First-principles data

Compound; Symmetry; System; Method; Remark; Result
ordered Ge0.5Si0.5O2; Pc, no. 7; (010) surface, 21.2 Å thick film; PBEsol; -; ionization potential 7.97 eV
MgZnSe2; P63mc; -; MACE-MPA-0 (machine-learned potential); -; volume 25.5 Å³ per atom
InS2Se2Ta; P21/c, no. 14; As_S defect, As doping level: 25%; PBE; doubtful: the average over energy may be far from the value at the Fermi level itself, and can even change the other way; density of states within about 0.4 eV of the Fermi level 0.343 states/eV per atom
CN2Ta6; P312, no. 149; -; PBE; -; density of states within about 0.4 eV of the Fermi level 0.308 states/eV per atom